* WSSe (#10): rev-vdW-DF2 average distance from the W site to its 6 nearest neighbors 2.497 Å
* WGeSi2O8 (Pm): PBE average distance from the W site to its 6 nearest neighbors 2.029 Å
* tungsten platinum selenide WPtSe4 (#10): r²SCAN+rVV10 average distance from the W site to its 6 nearest neighbors 2.538 Å
* hafnium tungsten vanadium oxide HfWV2O8 (#3): PBE average distance from the W site to its 6 nearest neighbors 1.947 Å
* vanadium tantalum tungsten carbide V2TaWC4 (#12): PBEsol average distance from the W site to its 6 nearest neighbors 2.163 Å
* WPtSe2Te2 (#10): rev-vdW-DF2 average distance from the W site to its 6 nearest neighbors 2.612 Å
* hafnium niobium tungsten oxide HfNbW2O8 (#12): PBE average distance from the W site to its 6 nearest neighbors 2.029 Å
* zirconium tungsten nitride ZrW2N3 (#12): PBE average distance from the W site to its 6 nearest neighbors 2.208 Å
* hafnium tungsten zirconium sulfide HfWZr2S8 (#12): PBE average distance from the W site to its 6 nearest neighbors 2.448 Å
* WPtS2Te2 (Cm): PBEsol average distance from the W site to its 6 nearest neighbors 2.568 Å
* SnWSe4 (P2/m): rev-vdW-DF2 average distance from the W site to its 6 nearest neighbors 2.555 Å
* HfWO5 (Pm): PBE average distance from the W site to its 6 nearest neighbors 1.937 Å